Simulation summary

Co substituting for Al at the Σ9 (221)[1-10] symmetric tilt grain boundary in CsCl-type NiAl (1.35 solute atoms per nm²) was studied in r2SCAN meta-GGA (remark: a lower structure may exist), where its min. Co-Ni interatomic distance, d$_{min}$ equals 2.31 Å, its min. Co-Al interatomic distance, d$_{min}$ equals 2.48 Å, its cobalt solute charge by Bader partitioning equals -0.19 e, its dilation normal to the GB plane relative to the clean GB equals -0.04 Å and its Co solute magnetic moment equals 1.87 Bohr magnetons.